Simulation summary

Crystal, Space group, Case, Theory, Remark, Result
HfZr2N3, C2/m, -2% uniaxial strain along [001], SevenNet-0 (machine-learned potential), -, "energy relative to the unstrained cell 3.571 meV/atom; uniaxial stress, positive in tension -4.702 GPa"
Al4PSbAs2, I-4, +1.6% biaxial strain in the (001) plane, DFT-PBEsol, -, "energy relative to the unstrained cell 3.693 meV/atom; mean in-plane stress, positive in tension 1.560 GPa"
Cd3SeTe2, No. 119, "ε_[100] = -3.6%, uniaxial", PET-OMAD-S (machine-learned potential), -, "energy relative to the unstrained cell 5.552 meV/atom; uniaxial stress, positive in tension -1.525 GPa"
KLaPdO3, No. 12, +1.6% (010) biaxial strain, DFT-PBE, -, "energy relative to the unstrained cell 3.145 meV/atom; mean in-plane stress, positive in tension 2.051 GPa"
CaCO3, No. 62, +0.8% (001) biaxial strain, DFT-PBEsol, -, "energy relative to the unstrained cell 0.380 meV/atom; mean in-plane stress, positive in tension 0.672 GPa"
Mg3Cd3Zn2O8, Pmm2, -1.5% biaxial strain in the (001) plane, MACE-MPA-0 (machine-learned potential), -, "energy relative to the unstrained cell 3.796 meV/atom; mean in-plane stress, positive in tension -3.630 GPa"
GaAl6N7, No. 160, -3% (0001) biaxial strain, PET-OMAD-S+D3(BJ) (machine-learned potential), -, "energy relative to the unstrained cell 29.41 meV/atom; mean in-plane stress, positive in tension -15.68 GPa"
InAsS4, -, "atomically thin sheet, in-plane ε_xx = ε_yy = +1%", DFT-PBE, -, "energy relative to the unstrained cell 1.570 meV/atom; mean in-plane stress, positive in tension 0.809 N/m"
GeSb2Te4, R-3m, "+2.4% biaxial strain in the (0001) plane, other dimensions held", DFT-PBEsol, -, "energy relative to the unstrained cell 11.31 meV/atom; mean in-plane stress, positive in tension 2.476 GPa"
zinc-blende CdTe, F-43m, "+1.5% biaxial strain in the (001) plane, other dimensions held", PET-OMAD-S (machine-learned potential), -, "energy relative to the unstrained cell 4.087 meV/atom; mean in-plane stress, positive in tension 1.238 GPa"
La2ScAlO6, No. 12, "+3% biaxial strain in (100), no Poisson relaxation", MACE-MPA-0 (machine-learned potential), -, "energy relative to the unstrained cell 27.46 meV/atom; mean in-plane stress, positive in tension 11.14 GPa"
ScInN2, R-3m, +2% biaxial strain in the (10-10) plane, DFT-PBE, -, "energy relative to the unstrained cell 10.70 meV/atom; mean in-plane stress, positive in tension 6.582 GPa"
ordered In0.875Ga0.125As0.125Sb0.875, No. 160, "ε_[0001] = -1.2%, uniaxial", DFT-PBE, -, "energy relative to the unstrained cell 1.013 meV/atom; uniaxial stress, positive in tension -0.740 GPa"
TaP, No. 109, under +1.12% shear between [100] and [001], DFT-PBEsol, -, energy relative to the unstrained cell 0.690 meV/atom; shear stress 1.265 GPa
SrTiO3, No. 38, +1% (010) biaxial strain, DFT-r2SCAN, -, "energy relative to the unstrained cell 2.528 meV/atom; mean in-plane stress, positive in tension 3.637 GPa"
PbGe4Se3Te2, R3m, -1.2% biaxial strain in the (0001) plane, DFT-PBEsol, -, "energy relative to the unstrained cell 2.249 meV/atom; mean in-plane stress, positive in tension -1.176 GPa"
BN, No. 42, +2.4% (010) biaxial strain, GFN1-xTB (tight binding), -, "energy relative to the unstrained cell 33.34 meV/atom; mean in-plane stress, positive in tension 22.75 GPa"
MgCdZnO3, P3m1, +1.5% uniaxial strain along [0001], DFT-PBE, -, "energy relative to the unstrained cell 1.499 meV/atom; uniaxial stress, positive in tension 2.469 GPa"
TiWO5, No. 31, -0.5% (010) biaxial strain, DFT-PBEsol, -, "energy relative to the unstrained cell 0.919 meV/atom; mean in-plane stress, positive in tension -1.981 GPa"
orthorhombic tridymite (SiO2), No. 20, "under uniaxial strain of -4.5% in the [010] direction, other dimensions fixed", rigid-ion Morse (force field), -, "energy relative to the unstrained cell 7.830 meV/atom; uniaxial stress, positive in tension -3.349 GPa"
ordered Mg0.5Zn0.5F2, No. 65, under +1.5% shear between [010] and [001], SevenNet-l3i5 (machine-learned potential), -, energy relative to the unstrained cell 0.348 meV/atom; shear stress 0.632 GPa
Bi4SeTe5, -, "sheet, +2% uniaxial strain along a shortest lattice vector, other dimensions held", PET-OMAD-S (machine-learned potential), -, "energy relative to the unstrained cell 1.754 meV/atom; uniaxial stress, positive in tension 0.875 N/m"
Bi3V3N8, Pm, "+2.4% uniaxial strain along [100], other dimensions held", SevenNet-0 (machine-learned potential), doubtful: it relaxed to a cell whose proportions differ from the given one's by over 8%, "energy relative to the unstrained cell 1.404 meV/atom; uniaxial stress, positive in tension 1.051 GPa"
Zn2AsBr, R3m, +1.5% shear strain between [0001] and [1-100], DFT-r2SCAN, -, energy relative to the unstrained cell 0.097 meV/atom; shear stress 0.079 GPa
Sc2ZnSiO6, P21/c, +2.25% shear strain between [100] and [010], rigid-ion Morse (force field), -, energy relative to the unstrained cell 1.522 meV/atom; shear stress 2.182 GPa
Sr2CaO3, No. 164, +2.4% (0001) biaxial strain, rigid-ion Morse (force field), -, "energy relative to the unstrained cell 7.223 meV/atom; mean in-plane stress, positive in tension 2.952 GPa"
ordered W0.5Mo0.5Se2, -, "atomically thin sheet, in-plane ε_xx = ε_yy = +3%", DFT-PBEsol, -, "energy relative to the unstrained cell 23.65 meV/atom; mean in-plane stress, positive in tension 3.932 N/m"
ordered Sb2Se1.5S1.5, No. 31, -2.4% (010) biaxial strain, PET-MAD-S 1.6+D3(BJ) (machine-learned potential), -, "energy relative to the unstrained cell 6.274 meV/atom; mean in-plane stress, positive in tension -1.590 GPa"
CsRbSnBr2Cl4, No. 119, under +4.5% shear between [100] and [001], MACE-MPA-0 (machine-learned potential), -, energy relative to the unstrained cell 1.227 meV/atom; shear stress 0.251 GPa
MoTe2, -, "atomically thin sheet, uniaxial strain ε_xx = +1.2%, x ∥ shortest lattice vector", MACE-MPA-0 (machine-learned potential), -, "energy relative to the unstrained cell 1.343 meV/atom; uniaxial stress, positive in tension 0.992 N/m"
ferroelectric LiNbO3, No. 161, +3% (11-20) biaxial strain, DFT-PBEsol, -, "energy relative to the unstrained cell 12.71 meV/atom; mean in-plane stress, positive in tension 6.519 GPa"
Ga3B2As4Sb, No. 160, +1% (0001) biaxial strain, DFT-PBE, -, "energy relative to the unstrained cell 1.964 meV/atom; mean in-plane stress, positive in tension 1.495 GPa"